1. cubic ZrN, C substituting for N (C(N)), 25% C: PBE near-Fermi-level density of states (DOS, window half-width ≈ 0.4 eV) 0.292 states/eV per atom
2. silver subfluoride (Ag2F) (space group P-3m1), Na substituting for Ag, 25% Na: r²SCAN+D3(BJ) near-Fermi-level density of states (DOS, window half-width ≈ 0.4 eV) 0.110 states/eV per atom
3. W2MoGe2Si4 (space group Fmm2): PBEsol near-Fermi-level density of states (DOS, window half-width ≈ 0.4 eV) 0.169 states/eV per atom
4. CoWP (space group Pnma): PBE near-Fermi-level density of states (DOS, window half-width ≈ 0.4 eV) 0.639 states/eV per atom
5. AlB2-type TaB2 (space group P6/mmm), Pb substituting for Ta, 1 in 8: LAK near-Fermi-level density of states (DOS, window half-width ≈ 0.4 eV) 0.340 states/eV per atom
6. TiMoN (space group I-4m2), C substituting for N (C(N)) (next to 2 Mo and 4 Ti), under +0.8% of biaxial strain in the (001) plane, 25% C: r2SCAN near-Fermi-level density of states (DOS, window half-width ≈ 0.4 eV) 0.568 states/eV per atom
7. RuPt (space group R-3m), under +1% of biaxial strain in the (0001) plane ({111} on the underlying cubic axes): PBEsol near-Fermi-level density of states (DOS, window half-width ≈ 0.4 eV) 1.298 states/eV per atom
8. NbWTe3S, sheet: r2SCAN near-Fermi-level density of states (DOS, window half-width ≈ 0.4 eV) 0.560 states/eV per atom, mixing energy relative to isostructural W2Te3S and Nb2Te3S sheets 27.79 meV/atom
9. TiMoS2Te2 (space group P3m1), neutral missing Ti atom (v(Ti)), 24-atom cell: rev-vdW-DF2 near-Fermi-level density of states (DOS, window half-width ≈ 0.4 eV) 0.263 states/eV per atom
10. NbWTe4 (space group P-6m2): rev-vdW-DF2 near-Fermi-level density of states (DOS, window half-width ≈ 0.4 eV) 0.474 states/eV per atom
11. ZrReSi (space group P31m): PBE near-Fermi-level density of states (DOS, window half-width ≈ 0.4 eV) 0.274 states/eV per atom
12. thiospinel LiTi2S4, neutral S antisite on the Li site (S(Li)), 28-atom cell: PBE (remark: doubtful) near-Fermi-level density of states (DOS, window half-width ≈ 0.4 eV) 0.468 states/eV per atom